Calculated properties

Compound, Space group, System, Theory, Remark, Result
Co2ZnSi, Cmmm, -, r²SCAN+rVV10, -, volume 10.7 Å3/atom
BeHg2PbS4, P-42m, -, HSE, doubtful: it includes the strain energy of another functional's geometry, enthalpy of mixing ΔH_mix from the P4̄3m end members BeHg₃S₄ and BePb₃S₄ 18.22 meV per atom
PtNi5Al6, Cmmm, "(010) surface, 18.5 Å film", r²SCAN, -, avg. NN distance rNN 2.466 Å; distance between the top and bottom atomic planes of the slab 16.65 Å; shortest nearest-neighbor distance 2.384 Å
Zn₂CdTe₃, No. 20, -, evGW0@r²SCAN, -, calculated widest gap in the density of states around EF 2.014 eV; calculated highest occupied to lowest unoccupied eigenvalue gap 2.014 eV
(112̄0) PdBaGe₂ surface, No. 166, slab thickness = 12.8 Å, HSE12s, -, N(E) within ~0.2 eV of EF 0.364 states/eV per atom
NiCo₇, No. 225, "substitutional Ir impurity at the Co site (next to 12 Co), 3.57% Ir doping", r²SCAN, -, lattice parameter a 7.044 Å; mean distance between the dopant and its 12 nearest neighbours 2.540 Å; ΔV/V (per-atom volumes) 1.570 %
NbWMoSe6, Cm, -, r²SCAN+D3(BJ), -, lattice parameter a 12.89 Å; b 3.363 Å; c-axis length 10.06 Å
(110) MnNb₅ surface, No. 123, slab thickness = 9.0 Å, HSE, doubtful: it includes the strain energy of another functional's geometry, E_surf 2.46 J/m^2